yttrium scandium nitride YSc4N5 in R-3m, substitutional C impurity at the N site (site 1 of 3), 1-in-15 replacement / DFT (PBEsol) / substitution energy: 4.29 eV
CSi3 in P-4m2, substitutional Co impurity at the Si site (next to 2 C), 1-in-24 replacement / BLYP (remark: doubtful: it includes the strain energy of another functional's geometry) / substitution energy: 0.23 eV
AuCdSn2 intermetallic in P-3m1, substitutional Mg impurity at the Cd site, 1-in-9 replacement / DFT (PBEsol) / substitution energy: -0.57 eV
ordered Cd0.5Hg0.5Te in P-4m2, substitutional Sb impurity at the Te site, 1-in-16 replacement / DFT (PBEsol) / substitution energy: 1.07 eV
ordered Sn0.5Ge2.5N4 in R-3m, substitutional C impurity at the N site (next to 4 Ge), 1-in-16 replacement / SevenNet-l3i5+D3(BJ) (machine-learned potential) / substitution energy: 2.06 eV
Cd6S5Se in Cm, Zn substituting for Cd (site 1 of 6), 1 in 18 / DFT-LDA (remark: doubtful: it includes the strain energy of another functional's geometry) / substitution energy: -0.35 eV
yttrium indium nitride YInN2 in P4/mmm, substitutional Mg impurity at the In site, 1-in-8 replacement / PET-MAD-S 1.6 (machine-learned potential) / substitution energy: -1.19 eV
ordered Sn0.5Ge0.5 in R-3m, substitutional Ga impurity at the Sn site, 1-in-14 replacement / r2SCAN meta-GGA (remark: doubtful: it includes the strain energy of another functional's geometry) / substitution energy: -0.28 eV
ordered W0.5Mo0.5N in P3m1, substitutional O impurity at the N site (site 2 of 4), 1-in-16 replacement / DFT (PBE) / substitution energy: -0.16 eV
Bi2Sb4Te9 in P-1, substitutional Se impurity at the Te site (site 3 of 5), 1-in-18 replacement / MACE-MPA-0+D3(BJ) (machine-learned potential) / substitution energy: -0.23 eV
PbSi3C4 in P3m1, substitutional Ta impurity at the Pb site, 1-in-4 replacement / r2SCAN+rVV10 / substitution energy: -3.60 eV
Hf2CH in R-3m, substitutional N impurity at the C site, 1-in-7 replacement / PET-MAD-S 1.6 (machine-learned potential) / substitution energy: -1.27 eV
CuNi7 intermetallic in Fm-3m, substitutional Zn impurity at the Ni site (next to 12 Ni), 1-in-28 replacement / DFT (PBEsol) / substitution energy: -0.43 eV
cubic BaSnO3 in Pm-3m, Sr substituting for Ba, 1 in 7 / DFT (PBEsol) / substitution energy: 0.04 eV
calcite-type gallium borate in R-3c, substitutional Si impurity at the B site, 1-in-8 replacement / PET-OMat-S (machine-learned potential) / substitution energy: 1.26 eV
hafnium titanium nitride Hf2TiN3 in I4/mmm, substitutional Zr impurity at the Hf site, 1-in-10 replacement / SevenNet-l3i5 (machine-learned potential) / substitution energy: 0.26 eV
Ga2CO in P3m1, substitutional P impurity at the C site, 1-in-9 replacement / PET-MAD-S 1.6 (machine-learned potential) / substitution energy: -1.65 eV
AgCuAs2Te2 in Pmn21, Br substituting for Te (next to 3 Ag and 1 As), 1 in 8 / DFT (PBEsol) (remark: doubtful: it includes the strain energy of another functional's geometry) / substitution energy: -0.06 eV
tungsten molybdenum nitride W2MoN3 in P-6m2, substitutional Ta impurity at the W site, 1-in-8 replacement / MACE-MPA-0 (machine-learned potential) / substitution energy: -1.51 eV
ordered BiI0.75Br0.25 in Cm, substitutional Pb impurity at the Bi site (site 3 of 4), 1-in-12 replacement / PBE+D3(BJ) (remark: doubtful) / substitution energy: 0.01 eV
PbAs2O6 in P-31m, substitutional Ti impurity at the As site, 1-in-6 replacement / SevenNet-l3i5 (machine-learned potential) / substitution energy: -4.53 eV
GeAsSe, substitutional In impurity at the Ge site (site 2 of 2) in a sheet, 1-in-8 replacement / r2SCAN+D3(BJ) (remark: doubtful: it includes the strain energy of another functional's geometry) / substitution energy: 0.58 eV
GeSi2N4 in P2_1/m, substitutional vanadium impurity at the Si site (site 1 of 2), 1-in-8 replacement / DFT (PBE) (remark: doubtful: it includes the strain energy of another functional's geometry) / substitution energy: 1.39 eV
HfTaNb4N6 in Pm, C substituting for N (next to 1 Hf, 3 Nb and 2 Ta), 1 in 12 / DFT (PBEsol) / substitution energy: 1.32 eV
ordered Mg0.75Zn0.25S in P-6m2, substitutional Al impurity at the Zn site, 1-in-4 replacement / DFT (PBE) (remark: doubtful: it includes the strain energy of another functional's geometry) / substitution energy: 0.36 eV
strontium gold silicide SrAuSi3 in I4mm, substitutional Ge impurity at the Si site (5-fold site), 1-in-15 replacement / r2SCAN meta-GGA / substitution energy: 0.05 eV
ordered In1.5Al0.5O3 in R3, substitutional Cd impurity at the In site (site 3 of 3), 1-in-12 replacement / DFT (PBE) / substitution energy: 2.83 eV
K2PtCl6-type rubidium hexachlorotitanate, substitutional W impurity at the Ti site, 1-in-4 replacement / WC (remark: doubtful: it includes the strain energy of another functional's geometry) / substitution energy: 4.01 eV
ordered Ga0.5Al0.5P in R3m, substitutional C impurity at the P site (next to 1 Al and 3 Ga), 1-in-14 replacement / DFT (PBE) (remark: doubtful: it includes the strain energy of another functional's geometry) / substitution energy: 2.85 eV
TaRe2 intermetallic in I4/mmm, substitutional Hf impurity at the Re site, 1-in-18 replacement / vdW-DF (remark: doubtful: it includes the strain energy of another functional's geometry) / substitution energy: -0.78 eV
NiCuAl intermetallic in I4mm, substitutional In impurity at the Al site, 1-in-9 replacement / PET-OMat-S (machine-learned potential) / substitution energy: 1.44 eV
scandium cadmium sulfide Sc2CdS4 in I4_1/amd, substitutional Ca impurity at the Cd site, 1-in-4 replacement / DFT (PBEsol) / substitution energy: -2.54 eV